r2SCAN gives Al2La3Ba2O9 (space group I4/mmm, no. 139) a shear modulus of elasticity of 64 GPa and a Young's modulus of 166 GPa.
HSE06 without dispersion (on r²SCAN+D4's structures) predicts that VO5I (space group Pc, no. 7) (scheme: MBD-FI, parts: layers) has an exfoliation energy (HSE06, no vdW correction) of 9.7 meV Å⁻².
r2SCAN predicts that Th5InAs4 (space group R-3m) has a formation energy of -1.3 eV/atom.
r²SCAN+U, scaled to measurement predicts that zinc metagermanate (ZnGeO3) (space group C2/c, no. 15) has a Mn²⁺ luminescence energy from r2SCAN+U of 1.87 eV.